Computed values

WRh₂Cu in #139 by r²SCAN => phonon-limited resistivity at 300 K 9.5 μΩ cm
ZrMo₅ in #65 by r²SCAN => phonon-limited resistivity at 300 K 6.8 μΩ cm
AuSiP₂ in #115 by r²SCAN => phonon-limited resistivity at 300 K 49.2 μΩ cm
NbMo in C2/m by r²SCAN => phonon-limited resistivity at 300 K 6.6 μΩ cm
SrAuGe₃ in #107 by GGA-PBEsol => phonon-limited resistivity at 300 K 23.4 μΩ cm
VCuAl₂ in #123, lattice fixed to that of VPtAl₂ by r²SCAN => phonon-limited resistivity at 300 K 11.2 μΩ cm
IrO2 in P42/mnm, -1% uniaxial strain along [110] by GGA-PBEsol => phonon-limited resistivity at 300 K 7.8 μΩ cm; vs measured: unstrained IrO2 (rutile, P42/mnm): resistivity 35 μΩ cm (bulk)
Zr₃HfCN₃ in #38 by GGA-PBEsol => phonon-limited resistivity at 300 K 13.1 μΩ cm
TiNiSi₄ in #123, ε_biax = +0.8% in the (100) plane by r²SCAN => phonon-limited resistivity at 300 K 16.2 μΩ cm
hexagonal hafnium diboride by GGA-PBEsol (remark: doubtful: two programs disagree under PBEsol) => phonon-limited resistivity at 300 K 4.7 μΩ cm; vs measured: resistivity 10.6 μΩ cm (298 K)
Y₃CdAl₃Ge₂ in #189 by r²SCAN => phonon-limited resistivity at 300 K 66.7 μΩ cm
VSi in P213, on the lattice of WSi by r²SCAN => phonon-limited resistivity at 300 K 38.8 μΩ cm
Pd₇In in #225 by r²SCAN => phonon-limited resistivity at 300 K 15.8 μΩ cm
RuIr2Si2 in P-3m1 by r²SCAN => phonon-limited resistivity at 300 K 11.6 μΩ cm
Ta₂NbSb in #131 by GGA-PBEsol => phonon-limited resistivity at 300 K 51.9 μΩ cm
Ti₂Nb₂CN₃ in #44 by GGA-PBEsol => phonon-limited resistivity at 300 K 23.3 μΩ cm